DFT results

## compacted amorphous SiO2, one N2 molecule, transition state with closest guest–host pair N···O at 2.45 Å, in one cell's bottleneck, bounded by a ring of 7 Si plus 7 O and centred 1.93 Å from the nearest atom of the glass without the guest
r2SCAN+rVV10 results
remark: the glass is a bond-switching model
net charge of the molecule from Bader analysis: -0.03 e
bond length r of the molecule: 1.112 angstrom
max. glass-atom displacement: 0.73 angstrom
glass-network distortion energy ΔE_dist: 1.07 eV